Simulation summary

At the r2SCAN+rVV10 level, SiMe3Cl adsorbed on β-Si3N4(0001) with 6.0 NH2 and 6.0 NH per nm² (molecular adsorbate, areal density 0.67 nm⁻²) (remark: not checked against measurements) shows an adsorption energy (negative if bound) of -0.44 eV.

At the transition-state theory with Eckart tunneling on r2SCAN-D4//ωB97X-D3(BJ) level, the gas-phase ligand-exchange reaction RhH(CO)$_4$ + SiH$_2$Cl$_2$ → RhCl(CO)$_4$ + SiH$_3$Cl (remark: not checked against measurements; part of the path wasn't followed, so the barrier may be higher) shows a log10 of the rate constant in cm³ molecule⁻¹ s⁻¹ (100 °C, high-pressure limit) of -36.9, a log10 of the rate constant in cm³ molecule⁻¹ s⁻¹ (200 °C, high-pressure limit) of -32.2, a log10 of the rate constant in cm³ molecule⁻¹ s⁻¹ (300 °C, high-pressure limit) of -29.0 and a log10 of the rate constant in cm³ molecule⁻¹ s⁻¹ (400 °C, high-pressure limit) of -26.8.

At the r2SCAN+rVV10//rev-vdW-DF2 level, the reaction Ti(CH3)2(Cp)* → Ti(CH3)2* + (Cp)* on Al-terminated Al3Ti(110) (remark: the same calculation in rev-vdW-DF2 missed its lab check; may include the slab's own magnetism; only an estimate, as no saddle converged) shows an activation barrier from the adsorbed reactant of 1.39 eV.

At the optB88-vdW on rev-vdW-DF2 geometries level, an ordered monolayer of the sulfonic acid C4H10O3S (R-SO3H → RSO3* + ½ H2, R = butyl) on bare Mo(110) (4.77 molecules per nm², 1 per cell) (remark: this kind of calculation missed its lab check; such changes were mostly too negative; noisy by about 0.05 eV) shows a change in work function on coating of -3.06 eV.

According to ωB97M-V/SMD//B3LYP-D4 with 12 explicit outer waters plus a DLPNO-CCSD(T) correction found without them, the ionization of C$_2$H$_3$O$_3$⁻ to its conjugate base C$_2$H$_2$O$_3$²⁻ and H⁺ in aqueous solution (ligand, in any protonation state: glycolate) (remark: the method's mean absolute error on like measurements is 1.0 log units) has a pKa at 25 °C of 16.4.

At the harmonic transition-state theory on r2SCAN+rVV10//rev-vdW-DF2 level, the elementary step cyclo[C(CH(CH$_3$)$_2$)CHCC(CH$_3$)(O)CHCH]* + O* -> cyclo[C(CH(CH$_2$)(CH$_3$))CHCC(CH$_3$)(O)CHCH]* + OH* on the Ru(10-15) surface (remark: the same calculation in rev-vdW-DF2 missed its lab check on barriers) shows a log10 of the forward rate constant in s⁻¹ (200 °C, per site at unit coverages) of -1.2, a log10 of the forward rate constant in s⁻¹ (300 °C, per site at unit coverages) of 1.2, a log10 of the forward rate constant in s⁻¹ (400 °C, per site at unit coverages) of 2.8 and a log10 of the backward rate constant in s⁻¹ (300 °C, per site at unit coverages) of 0.8.

According to TASK on r2SCAN geometries, the (0001) intrinsic stacking fault with ...ABABCACA... stacking in hexagonal indium mononitride (space group P6$_3$mc) (in-plane biaxial strain of −2% (negative = compressive), periodic array with 52 Å spacing) (remark: not checked against measurements) has a calculated band gap narrowing of 0.056 eV, a valence band edge relative to the perfect crystal's of 0.030 eV and a conduction band edge relative to the perfect crystal's of -0.026 eV.

At the optB88-vdW//rev-vdW-DF2 level, the reaction CH3NC(CH3)NCH2* → CH3NC(CH3)NCH* + H* on Ir(111) (remark: not checked against measurements) shows a reaction energy (each species adsorbed separately) of 0.19 eV.

According to rev-vdW-DF2//r2SCAN+rVV10, HCl-treated TiO$_2$ anatase (101) (bare before treatment, 7.8 HCl/nm² adsorbed) (cell area 1.16 nm²) has a shift of the vacuum level from the unmodified surface (against the potential deep in the slab) of 0.76 eV.

At the scalar-relativistic CCSD(T) level, the isolated neutral Sr–Ta diatomic system (lowest state identified, spin-unrestricted SCF) (remark: unlike r2SCAN's) shows a net number of unpaired spins (0.9 Å apart) of 1, a net number of unpaired spins (1.8 Å apart) of 1 and a net number of unpaired spins (2 Å apart) of 1.

According to LAK on r2SCAN geometries, an O atom (bonded to 3 In; 3.06 Å from the defect) at an O vacancy (charge 0; the missing O was bonded to 4 In; nearest metals In at 1.9 Å, In at 2.0 Å, In at 2.6 Å, In at 2.6 Å and In at 3.6 Å) in amorphous phase of In-Ga-Zn-O with 3:1:1 cation stoichiometry (remark: such values missed their lab check; a learned potential made the glass) has a quadrupole coupling C_Q of ¹⁷O of 4.87 MHz.

At the HSE level, Mg on Hf's site in HfO2 (space group Pca21) (with the pure elements as reservoirs) (remark: a hybrid suits this metal reservoir poorly; not checked against measurements) shows a formation energy with Fermi level in mid gap of 4.04 eV, a most stable charge with Fermi level in mid gap of -2 e, a formation energy with Fermi level at valence band top (charge +1) of 6.61 eV, a formation energy with Fermi level at valence band top (charge 0) of 7.34 eV and a formation energy with Fermi level at valence band top (charge -2) of 10.12 eV.

According to HSE06 on r2SCAN geometries, an In atom (bonded to 6 O; 3.87 Å from the defect) at an O vacancy (charge +2; the missing O was bonded to 1 In, 1 Ga and 2 Zn; nearest metals Zn at 2.1 Å, Zn at 2.3 Å, In at 2.5 Å, Zn at 3.0 Å and Ga at 3.1 Å) in InGaZnO$_4$ (amorphous, quench rate = 3 K/ps) (remark: such values missed their lab check, which had only other elements; a learned potential made the glass; includes a lasting rearrangement of the glass) has a quadrupole coupling C_Q of ¹¹⁵In of 224 MHz.

At the ωB97M-V//ωB97X-D3(BJ) level, the gas-phase ion-pair formation e⁻ + Fe(acac) → Fe⁺ + acac⁻ + e⁻ (acac: acetylacetonato) (remark: not checked against measurements; a ground state's spin is unsure) shows a thermochemical threshold energy at 0 K of 8.57 eV.

At the ωB97X-D3(BJ) level, gaseous BF2(OH2)⁻ (singlet, in loosely held pieces, anion of: aquadifluoroboron) shows a Hirshfeld charge on the B atom of -0.18 e and a Hirshfeld charge on each F atom of -0.28 e.

At the r2SCAN+rVV10 level, GeH$_4$ adsorbed on a bare Si$_{0.5}$Ge$_{0.5}$(100) slab, p(2×2), dimers buckled (molecular adsorbate, areal density 0.82 nm⁻²) (remark: one random arrangement of the alloy) shows a shortest bond from adsorbate H to surface Si of 1.78 Å and a largest change in Ge-H bond length on adsorption of 0.106 Å.

According to r2SCAN-D4//ωB97X-D3(BJ), the gas-phase ion-pair process e⁻ + GaO(OH) → GaO⁺ + OH⁻ + e⁻ (remark: not checked against measurements) has a thermochemical threshold energy at 0 K of 11.99 eV.

According to GGA-PBEsol, the Σ31 (7-32)[11-2] symmetric tilt grain boundary in diamond-cubic Si (remark: from thin grains and few k-points, so it can be tenths of an eV off; may depend on the cell's size) has a highest occupied level relative to the bulk valence band maximum of -0.14 eV and a lowest empty level relative to the bulk conduction band minimum of 0.18 eV.

According to B3LYP-D4/C-PCM, the intermediate in the aqueous oxidation of the Ge-Ge bond of GeHF2-GeH3 (a cluster model of germanium) by HO2⁻ (3 further explicit waters, etchant at 1 mol/L, multistep oxidation; at this point: adduct) has a Ge-Ge distance (bond to the leaving group) of 2.431 Å, a Ge-O distance (new bond) of 1.888 Å and an angle between the new bond and the bond to the leaving group of 115 degrees.

At the transition-state theory on rev-vdW-DF2 on r2SCAN+rVV10 geometries level, one He atom on free-standing graphene with a six-atom hole (one ring) whose 6 rim atoms are replaced by O (remark: not checked against measurements; rough, by a factor of ten or more; no tunnelling) shows a log10 of the rate of crossing the barrier through the sheet in s⁻¹ (per opening, from the gas at 1 bar, 25 °C) of 7.5 and a log10 of the rate of crossing the barrier through the sheet in s⁻¹ (per opening, from the gas at 1 bar, 400 °C) of 7.8.

According to ωB97X-D3(BJ), gaseous Sn(acac) (name: (acetylacetonato)tin) has a Sn-O distance (center to ligand) of 2.157 Å and a O-Sn-O angle of 84 degrees.

According to RPBE//rev-vdW-DF2, orthorhombic nickel monosilicide(1 0 2) surface (space group Pnma) (outer planes as cut: Si/Si/Ni/Si at depths of 0.0/0.1/0.3/0.4 Å, axes: 5.2 × 3.4 × 5.6 Å) (remark: not checked against measurements) has a work function of 4.56 eV. In experiments on NiSi (Pnma), the work function is 4.7 eV.

At the r2SCAN+rVV10//rev-vdW-DF2 level, solid Ga(Me)3 (molecular crystal in the C2/c structure, primitive cell of 8 formula units) (remark: the same calculation in rev-vdW-DF2 missed its lab check on differences between like compounds; melting and decomposition are ignored; a very soft mode may overstate the entropy and pressure) shows a log10 of the vapor pressure in Pa (-125 °C) of -5.2, a log10 of the vapor pressure in Pa (-75 °C) of -0.2, a log10 of the vapor pressure in Pa (-25 °C) of 2.7, a log10 of the vapor pressure in Pa (25 °C) of 4.6 and a sublimation temperature at a vapor pressure of 1 Torr of 237 K.

At the r2SCAN+rVV10 level, Hf(NMe2)4 adsorbed on bare Ti(0001) (coverage 0.84 per nm², intact) (remark: may include a change of the slab's magnetic state; the slab's magnetism is unchecked; the slab's magnetism is probably much exaggerated; at best metastable, as a reacted form is lower in r2SCAN+rVV10) shows a shortest bond from adsorbate Hf to surface Ti of 2.88 Å, a shortest bond from adsorbate H to surface Ti of 2.17 Å, a shortest bond from adsorbate N to surface Ti of 2.13 Å, a largest change in Hf-N bond length on adsorption of 0.210 Å, a largest change in C-H bond length on adsorption of 0.036 Å and a largest change in C-N bond length on adsorption of 0.032 Å.

According to HSE, a vacant C site in 4H-carborundum (4H polytype, charge +1, spin 1/2, on the quasi-cubic site of C, about Cs symmetry, nucleus: C with 4 Si at 1.86 to 1.89 Å, 3.74 Å from the atom with the most spin, mean of 2 alike) has an isotropic ¹³C hyperfine coupling a of 13.5 MHz, an axial ¹³C hyperfine coupling b (A∥ = a + 2b) of 2.47 MHz, a net spin on the atom (in its Voronoi cell) of 0.025 electrons, a net s spin on the atom (in its PAW sphere) of 0.002 electrons and a net p spin on the atom (in its PAW sphere) of 0.011 electrons.

At the ωB97X-D3(BJ) level, gaseous SiCl3Br (name: bromotrichlorosilane) shows a zero-point energy of 0.191 eV, a lowest harmonic wavenumber of 129 cm-1 and a highest harmonic wavenumber of 633 cm-1.

At the transition-state theory on r2SCAN+rVV10 with PBEsol's prefactor level, an isolated Rh adatom at an Ru-alloyed A-type step edge on Rh(111) (Ru in alternate edge sites) (remark: this method missed its lab check on barriers; the slab's magnetism may be an artefact; the added element's arrangement is assumed) shows a rate per path of descending the step by a hop (25 °C) of 1900 s⁻¹, a rate per path of descending the step by a hop (100 °C) of 120000 s⁻¹, a rate per path of descending the step by a hop (250 °C) of 1.5e+07 s⁻¹ and a rate per path of descending the step by a hop (400 °C) of 2.2e+08 s⁻¹.

At the GGA-PBEsol level, cobalt disilicide(2 2 1) surface (CaF2 type, unreconstructed, vicinal of (111), intact Si-Co-Si terrace layer, 3rd lowest-energy edge (PBEsol, midpoint μ), min. CN = 4 at Co, ΔN_Si = −1 per period vs. bulk + terraces) (remark: not checked against measurements) shows a surface energy (chemical potentials midway between the pure elements' limits) of 2.28 J/m2.

At the r²SCAN level, an O atom (bonded to 4 In; 3.50 Å from the defect) at interstitial H (charge -1; as H on metal; nearest metals Ga at 1.8 Å, In at 2.0 Å, Zn at 2.4 Å, In at 2.5 Å and Ga at 2.8 Å) in amorphous phase of In-Ga-Zn-O with 3:2:1 cation stoichiometry (remark: such values missed their lab check; a learned potential made the glass; usually not the lowest form at this charge; includes a lasting rearrangement of the glass) shows a quadrupole coupling C_Q of ¹⁷O of 2.90 MHz and a field-gradient asymmetry η of 0.83.

According to rev-vdW-DF2, solid In(iPr-amd)2Cl (molecular crystal in the C2/c structure, primitive cell of 2 formula units) has a mean In-Cl bond length of 2.416 Å, a mean In-N bond length of 2.237 Å, a shortest intermolecular Cl-H contact of 2.67 Å, a shortest intermolecular H-H contact of 2.23 Å, a shortest intermolecular C-C contact of 3.40 Å and a shortest intermolecular In-C contact of 4.35 Å.

At the r2SCAN+rVV10 level, single In adatom on a free-standing pristine 1T-ZrS$_2$ monolayer (adsorption configuration, supercell of 48 atoms excluding the adatom) (remark: the spin state depends on the k-mesh) shows a highest filled level relative to the vacuum (on the atom's side) of -4.92 eV and a lowest empty level relative to the vacuum (on the atom's side) of -4.84 eV.

At the scalar-relativistic r2SCAN level, the isolated neutral Co–Pd diatomic system (lowest-energy electronic solution found) shows a highest occupied orbital energy (0.7 Å apart) of -4.53 eV, a highest occupied orbital energy (0.8 Å apart) of -4.60 eV, a highest occupied orbital energy (0.9 Å apart) of -4.69 eV, a highest occupied orbital energy (1 Å apart) of -4.65 eV, a highest occupied orbital energy (1.1 Å apart) of -4.42 eV and a highest occupied orbital energy (1.2 Å apart) of -4.22 eV.